Simulation summary

1. bare W(110), bis(ethylcyclopentadienyl)ruthenium adsorbed on a full inhibitor layer of butanethiol (bound by BuSH → C4H9S* + ½ H2; 6.1 per nm²), 1.48 nm² cell: optB88-vdW//r2SCAN+rVV10 (remark: not checked against measurements) molecular adsorption energy (negative if bound) -0.61 eV
2. clean TiN(100), bis(ethylcyclopentadienyl)ruthenium adsorbed on a full inhibitor layer of iodoethane (bound by EtI → C2H5* + I*; 1.7 per nm²), 1.78 nm² cell: rev-vdW-DF2//r2SCAN+rVV10 (remark: not checked against measurements) molecular adsorption energy (negative if bound) -1.40 eV